According to r2SCAN+SOC, C$_{7}$H$_{10}$N$_{2}$O$_{6}$ (P2$_{1}$, no. 4) has a magnitude of the valence-band spin splitting of 0.00 meV and a conduction-band spin splitting of 0.00 meV.

According to r2SCAN+rVV10, ordered LaTe$_{0.75}$S$_{0.25}$ (R-3m, no. 166) has a centre of gravity of the occupied Te 5p states with respect to the Fermi energy of -3.95 eV, a S 3p orbital occupancy per atom of 4.5 and a centre of gravity of the occupied S 3p states with respect to the Fermi energy of -4.77 eV.

At the r2SCAN+U level, PbCo$_{3}$C$_{4}$O$_{12}$ (R32, no. 155) shows a calculated bandgap energy of 3.40 eV.

According to r2SCAN, MnMg$_{15}$ (P-6m2, no. 187) has a bulk modulus of 41 GPa.